r²SCAN predicts that AgPdF6 [P-1] has a bulk elastic modulus of 36 GPa.
r²SCAN predicts that Zn2Lu [Fd-3m, cubic] has a bulk elastic modulus of 84 GPa.
r²SCAN predicts that BeB2O4 [I-4, tetragonal] (no spin) has a bulk elastic modulus of 227 GPa.
r²SCAN predicts that TiZr2B6 [P6/mmm, hexagonal] has a bulk elastic modulus of 247 GPa.
r²SCAN gives Nb2Sc3Li3C4 [P-3m1, trigonal] a bulk elastic modulus of 61 GPa.
r²SCAN predicts that RbKInGa2 [I4/mmm] has a bulk elastic modulus of 21 GPa.
r²SCAN predicts that Sc3Ni3AlSi2 [P-62m] has a bulk elastic modulus of 131 GPa.
r²SCAN gives Hf2Ga [I4/mcm] a bulk elastic modulus of 125 GPa.
r²SCAN gives AuNaH2 [R-3m, rhombohedral] a bulk elastic modulus of 23 GPa.
r²SCAN gives Co2TiZr [Fm-3m, cubic] (no spin) a bulk elastic modulus of 170 GPa.
When MgBaF4 (Cmc21) is measured, the bulk modulus is 60.65 GPa (orthorhombic, 293 K, adiabatic, Hill average of single-crystal constants, ultrasonic pulse). r2SCAN+rVV10 gives MgBaF4 [Cmc2_1, orthorhombic] a bulk elastic modulus of 61 GPa.
r²SCAN gives Pt2GdSi2 [P4/nmm, tetragonal] a bulk elastic modulus of 165 GPa.